Calculations on NiAgPS<sub>4</sub> in I4/mcm, no. 140 with r²SCAN+rVV10 yield a net spin moment of 0.00 μ_B/atom.
With r²SCAN+rVV10, we obtain for Sc2BeC2 in I4/mmm a net spin moment of 0.00 μ_B/atom.
With r²SCAN+U, we obtain for In<sub>3</sub>NiO<sub>6</sub> in R3, no. 146 a net spin moment of 0.10 μ_B/atom.
With DFT-r2SCAN, we obtain for NiCu in P-6m2 (remark: the magnetic order is undecided) a net spin moment of 0.00 μ_B/atom.
With DFT-r2SCAN, we obtain for Sr<sub>2</sub>Ge<sub>2</sub>Si in C2/m, no. 12 a net spin moment of 0.00 μ_B/atom.
Calculations on Nb<sub>2</sub>TaSe<sub>5</sub> in P2<sub>1</sub>/m, no. 11 with r²SCAN+rVV10 (remark: the magnetic order is undecided) yield a net spin moment of 0.00 μ_B/atom.
With DFT-r2SCAN, we obtain for PdYAs in Pnma, no. 62 a net spin moment of 0.00 μ_B/atom.
With DFT-r2SCAN, we obtain for Nd<sub>4</sub>Sr<sub>4</sub>N<sub>2</sub>H<sub>7</sub>F<sub>7</sub> in F-43m, no. 216 (remark: 4f moments left out) a net spin moment of 0.00 μ_B/atom.
With DFT-r2SCAN, we obtain for VTi<sub>2</sub>N<sub>4</sub> in Fd-3m, no. 227 a net spin moment of 0.00 μ_B/atom.
With optB86b-vdW, we obtain for AuSe<sub>2</sub> in P-3m1, no. 164 a net spin moment of 0.00 μ_B/atom.
With DFT-PBEsol, we obtain for MoFeSi in Pnma a net spin moment of 0.00 μ_B/atom.
Calculations on Sc2Ir in Fd-3m with DFT-r2SCAN yield a net spin moment of 0.00 μ_B/atom.
Calculations on ReUO<sub>6</sub> in P2<sub>1</sub>, no. 4 with r²SCAN+rVV10 yield a net spin moment of 0.00 μ_B/atom.
With DFT-r2SCAN, we obtain for Pr5GdO8 in P3m1 (remark: 4f moments left out) a net spin moment of 0.00 μ_B/atom.
Calculations on Ta<sub>3</sub>AlN<sub>6</sub> in C2/m, no. 12 with r²SCAN+rVV10 yield a net spin moment of 0.00 μ_B/atom.
With r²SCAN+rVV10, we obtain for Zn<sub>2</sub>IrSb in P-3m1, no. 164 a net spin moment of 0.00 μ_B/atom.
Calculations on FeSb<sub>2</sub> in Pnnm, no. 58 with DFT-r2SCAN yield a net spin moment of 0.00 μ_B/atom.
Calculations on TiAgO<sub>2</sub> in Pmn2<sub>1</sub>, no. 31 with r²SCAN+U yield a net spin moment of 0.00 μ_B/atom.
Calculations on Nb<sub>7</sub>Ca<sub>9</sub>O<sub>24</sub> in P-1, no. 2 with DFT-r2SCAN yield a net spin moment of 0.02 μ_B/atom.
With DFT-r2SCAN, we obtain for Ru<sub>3</sub>Ba<sub>2</sub>O<sub>8</sub> in C2/m, no. 12 a net spin moment of 0.00 μ_B/atom.
With DFT-r2SCAN, we obtain for NbTi<sub>3</sub>Ge<sub>2</sub> in Amm2, no. 38 a net spin moment of 0.00 μ_B/atom.
Calculations on AlV2O4 in I41/amd with r²SCAN+U yield a net spin moment of 0.00 μ_B/atom.
Calculations on Cu<sub>4</sub>NiP<sub>2</sub> in I4/m, no. 87 with r²SCAN+rVV10 yield a net spin moment of 0.00 μ_B/atom.
With DFT-r2SCAN, we obtain for TiRh<sub>4</sub>Sc<sub>3</sub>Te<sub>4</sub> in P-43m, no. 215 a net spin moment of 0.08 μ_B/atom.
With DFT-r2SCAN, we obtain for GaV<sub>2</sub>N in P6<sub>3</sub>/mmc, no. 194 a net spin moment of 0.00 μ_B/atom.
With DFT-r2SCAN, we obtain for Pd<sub>2</sub>C in C2/m, no. 12 a net spin moment of 0.00 μ_B/atom.
Calculations on low-temperature 4H-MnSrO<sub>3</sub> with r²SCAN+U yield a net spin moment of 0.00 μ_B/atom.
Calculations on VCd<sub>2</sub>Cs<sub>3</sub>Se<sub>6</sub> in C2/c, no. 15 with DFT-r2SCAN yield a net spin moment of 0.00 μ_B/atom.
Calculations on PdBaAs<sub>2</sub> in Cmcm, no. 63 with DFT-r2SCAN yield a net spin moment of 0.00 μ_B/atom.
With DFT-r2SCAN, we obtain for Na2MgPb in P63/mmc a net spin moment of 0.00 μ_B/atom.
Calculations on GaSc<sub>2</sub>B<sub>2</sub> in P-6m2, no. 187 with DFT-r2SCAN yield a net spin moment of 0.00 μ_B/atom.
Calculations on FeWSi<sub>2</sub> in P2<sub>1</sub>, no. 4 with DFT-r2SCAN yield a net spin moment of 0.00 μ_B/atom.